Computed values

a single Sb adatom on Ta(110) was studied in r²SCAN+rVV10, where its shortest distance to an Ta atom at the most stable adsorption site equals 2.76 angstrom, its adatom z coordinate at its ground-state site, with the clean surface's topmost atom at z = 0 equals 2.13 angstrom, its Bader charge at the most stable site equals -0.71 e and its adatom local spin magnetic moment, magnitude, by Hirshfeld analysis at the energetically most favorable site equals 0.00 Bohr magnetons.